Simulation summary

When Co₃NiO₆Pd₂ in C2/m is calculated with PBE, the volume is 10 Å³ per atom.
When AsHf₂Pb₂Sr₂ in Cc is calculated with PBE, the formation energy is -0.4 eV per atom.
We ran LDA on the point defect Se_P (site 3 of 3) in ordered GaP₀.₅As₀.₅ in C2 (1 in 9) (remark: doubtful: it includes the strain energy of another functional's geometry) and found that its substitution energy is 0.5 eV.
We ran PBEsol on the (010) facet of ordered Sb₂Se₁.₅Te₁.₅ in C2/m (6.2 Å film) and found that its work function is 4.8 eV.